Simulation summary

crystal	symmetry	functional	result
zirconium gold carbide (Zr₂AuC)	Cmcm, No. 63	r2SCAN	minimum zirconium–carbon bond distance d_min 2.29 Å; shortest Au–Au distance 2.81 Å
Cs₃BaGe₂Br₉	P-3m1, No. 164	r2SCAN+rVV10	minimum germanium–bromine bond distance d_min 2.73 Å; minimum barium–bromine bond distance d_min 3.10 Å; minimum cesium–bromine bond distance d_min 3.82 Å
intermetallic ScMg₃Ag₂	P6₃/mmc, No. 194	r2SCAN	minimum magnesium–silver bond distance d_min 2.75 Å; shortest Mg–Mg distance 3.01 Å; minimum scandium–silver bond distance d_min 3.09 Å
ordered IrSn₀.₇₅Si₀.₂₅	Pm, No. 6	r2SCAN	minimum iridium–silicon bond distance d_min 2.44 Å; minimum iridium–tin bond distance d_min 2.58 Å
sodium rhodium hydride (Na₃RhH₄)	Cmcm, No. 63	r2SCAN	minimum rhodium–hydrogen bond distance d_min 1.67 Å; minimum sodium–hydrogen bond distance d_min 2.24 Å
aluminum triiodide	P2₁/c, No. 14	r2SCAN+rVV10	minimum aluminum–iodine bond distance d_min 2.48 Å
Pb2InTaO6	C2/m	r2SCAN	minimum tantalum–oxygen bond distance d_min 1.98 Å; minimum indium–oxygen bond distance d_min 2.16 Å; minimum lead–oxygen bond distance d_min 2.58 Å
intermetallic Ba₂AuAl₂	C2/c, No. 15	r2SCAN	minimum gold–aluminum bond distance d_min 2.58 Å; minimum barium–gold bond distance d_min 3.48 Å
Lu₂PoS₂	Immm, No. 71	r2SCAN+rVV10	minimum lutetium–sulfur bond distance d_min 2.65 Å; minimum lutetium–polonium bond distance d_min 3.06 Å
rubidium potassium ruthenium fluoride (Rb₂KRuF₆)	C2/m, No. 12	r2SCAN	minimum ruthenium–fluorine bond distance d_min 1.98 Å; minimum potassium–fluorine bond distance d_min 2.51 Å; minimum rubidium–fluorine bond distance d_min 2.84 Å
magnesium plutonium fluoride (MgPuF₅)	C2/c, No. 15	r2SCAN+U	minimum magnesium–fluorine bond distance d_min 1.94 Å; minimum plutonium–fluorine bond distance d_min 2.23 Å
Cd₂SbCl	I-42d, No. 122	r2SCAN+rVV10	minimum cadmium–antimony bond distance d_min 2.72 Å; minimum cadmium–chlorine bond distance d_min 2.79 Å
Sr2CuIn3	Cm	r2SCAN	minimum copper–indium bond distance d_min 2.75 Å; minimum strontium–indium bond distance d_min 3.34 Å
lanthanum copper zinc silicide (LaCuZnSi₂)	I-4m2, No. 119	r2SCAN	shortest Si–Si distance 2.40 Å; minimum copper–silicon bond distance d_min 2.47 Å; minimum zinc–silicon bond distance d_min 2.47 Å; minimum lanthanum–silicon bond distance d_min 3.21 Å
lanthanum iridium platinum phosphide (La₂Ir₃PtP₄)	P-4m2, No. 115	r2SCAN	minimum iridium–phosphorus bond distance d_min 2.37 Å; minimum platinum–phosphorus bond distance d_min 2.52 Å; minimum lanthanum–phosphorus bond distance d_min 3.15 Å
intermetallic Sr₂PdGa₃	Pmm2, No. 25	r2SCAN	shortest Ga–Ga distance 2.49 Å; minimum palladium–gallium bond distance d_min 2.51 Å; minimum strontium–gallium bond distance d_min 3.38 Å; minimum strontium–palladium bond distance d_min 3.38 Å
MnCl2·4H2O	P21/c	r2SCAN+U+rVV10	minimum oxygen–hydrogen bond distance d_min 0.97 Å; minimum hydrogen–chlorine bond distance d_min 2.13 Å; minimum manganese–oxygen bond distance d_min 2.17 Å
Li₂AgAsSe₄	I-4, No. 82	r2SCAN+rVV10	minimum arsenic–selenium bond distance d_min 2.34 Å; minimum lithium–selenium bond distance d_min 2.49 Å; minimum silver–selenium bond distance d_min 2.60 Å
CoRh2IrAl4	R-3m	r2SCAN	minimum cobalt–aluminum bond distance d_min 2.52 Å; minimum rhodium–aluminum bond distance d_min 2.52 Å; minimum iridium–aluminum bond distance d_min 2.58 Å
Sc3SnC	Pm-3m	r2SCAN	minimum scandium–carbon bond distance d_min 2.26 Å; minimum scandium–tin bond distance d_min 3.20 Å
lithium silver neptunium sulfide (Li₂AgNp₃S₈)	R3m, No. 160	r2SCAN	minimum lithium–sulfur bond distance d_min 2.55 Å; minimum silver–sulfur bond distance d_min 2.56 Å; minimum neptunium–sulfur bond distance d_min 2.65 Å
intermetallic Ti₃MoGa₂	Cmmm, No. 65	r2SCAN	minimum titanium–gallium bond distance d_min 2.65 Å; minimum titanium–molybdenum bond distance d_min 2.73 Å
palladium thallium arsenide (Pd₅TlAs)	P4/mmm, No. 123	r2SCAN	minimum palladium–arsenic bond distance d_min 2.50 Å; minimum palladium–thallium bond distance d_min 2.85 Å
KPrGeSe₄	P2₁, No. 4	r2SCAN+rVV10	minimum germanium–selenium bond distance d_min 2.32 Å; minimum praseodymium–selenium bond distance d_min 3.01 Å; minimum potassium–selenium bond distance d_min 3.32 Å